Q: What does DFT-r2SCAN give for the (100) surface of tetragonal WCo$_2$Si$_2$ in I4/mmm (3.5 Å film)?
A: The average nearest-neighbour interatomic distance is 2.306 Å, the z$_{max}$ − z$_{min}$ of the slab's atomic positions is 2.316 Å and the shortest nearest-neighbor distance is 2.256 Å.

Task: estimate the DFT-HSE06 result for the V$_{\mathrm{Ta}}^{×}$ defect (site 3 of 3) in monoclinic Ta$_5$Zr$_3$C$_8$ in C2/m (48-atom cell).
Answer: density of states within about 0.4 eV of the Fermi energy 0.211 states/eV per atom

Task: estimate the mBEEF result for monoclinic Zn$_2$CaRb$_2$S$_4$ in C2/m.
Answer: directionally averaged hole effective mass (harmonic mean) 1.164 m_0

Q: What does DFT-r2SCAN give for the Fe$_{\mathrm{Rh}}$ defect (next to 3 Pt, 6 Rh and 3 Ru) in trigonal Pt$_5$Rh$_2$Ru$_7$ in P3m1 (16.7% Fe)?
A: The density of states within about 0.4 eV of the Fermi energy is 1.090 states/eV per atom, the spin polarization around the Fermi energy is 1.64 % and the largest atomic spin magnetic moment is 3.300 μ_B.

Task: estimate the PET-MAD-S 1.6 (machine-learned potential) result for FrK2Ag2AuBi2 in C2/m.
Answer: mean atomic volume 34.8 Å3/atom

Q: What does DFT-r2SCAN give for VFe5C2 in P21 (remark: doubtful)?
A: The V–neighbour distance averaged over the 2 closest atoms is 2.071 Å and the Fe–neighbour distance averaged over the 2 closest atoms is 2.044 Å.

Q: What does DFT-PBEsol give for the Al$_{\mathrm{In}}$ defect in trigonal In$_3$Pt$_2$RhLa$_3$ in P31m (1 in 9)?
A: The substitutional energy is -0.20 eV.

Q: What does optB88-vdW give for the Se$_{\mathrm{O}}$ defect (site 4 of 4) in orthorhombic Hf$_2$PbSrO$_6$ in Amm2 (1 in 18)?
A: The calculated largest energy gap near the Fermi level is 3.086 eV and the calculated HOMO-LUMO energy gap ΔE$_{HL}$ is 3.086 eV.

Q: What does DFT-PBEsol give for the Ca$_{\mathrm{Sr}}$ defect (16-fold site) in monoclinic Ag$_{11}$Sr$_3$ in C2/m (1 in 6)?
A: The substitutional energy is 0.00 eV.

Task: estimate the DFT-r2SCAN result for the S$_{\mathrm{N}}$ defect in tetragonal Nb$_8$N in P4$_2$/mnm (1 in 4).
Answer: lattice constant a 9.648 Å, unit-cell edge length c 3.301 Å, average distance from the impurity site to the 6 nearest atoms 2.359 Å and atomic volume change ΔΩ/Ω$_0$ 2.109 %

Q: What does vdW-DF give for CsBaIrH6 in F-43m?
A: The G$_H$ is 9.45 GPa, the polycrystalline Young's modulus (Hill) is 25.50 GPa, the single-crystal elastic constant C11 is 47.53 GPa, the single-crystal elastic constant C12 is 18.63 GPa and the single-crystal elastic constant C44 is 7.06 GPa.

Task: estimate the DFT (LDA) result for a neutral Cu-on-Y antisite in Y2CuSe in R-3m (28-atom cell, from the pure elements) (remark: doubtful: it includes the strain energy of another functional's geometry).
Answer: energy of formation 2.89 eV